Computed values

We ran PBEsol on r²SCAN+rVV10 geometries on a free-standing slab model of the anatase (I41/amd) TiO2 (101) surface containing 6 cation layers (2×1 cell, bare, doped with 1 N for O and 1 F for O per 39 Å² cell, dopants in the outermost cation layer) (remark: not checked against measurements) and found that its solution energy (taking up HF and NH3 and giving off H2O) is 1.063 eV per N and its change on doping in the vacuum-level step (face near the dopants minus far face) is -0.06 eV. We ran PBEsol on r²SCAN+rVV10 geometries on an unsupported 6-cation-layer (111) slab cleaved from ferroelectric o-HfO2 (Pca21) (polar axis c, with 1 × (OH⁻ added on the positive face and H⁺ added on the negative face), doped with 2 N for O and 1 O vacancy per 45 Å² cell, dopants in the middle layers) (remark: not checked against measurements; the doped film is only metastable) and found that its solution energy (taking up NH3 and giving off H2O) is 2.936 eV per N. We ran r²SCAN+rVV10 on a freestanding ZrO2 membrane with (001) faces and 6 cation layers, derived from the monoclinic P21/c polymorph (2×1 cell, bare, doped with 1 N for O and 1 F for O per 54 Å² cell, dopants in the middle layers) (remark: not checked against measurements) and found that its solution energy (taking up HF and NH3 and giving off H2O) is 1.829 eV per N and its magnitude of the change on doping in the vacuum-level step is 0.13 eV.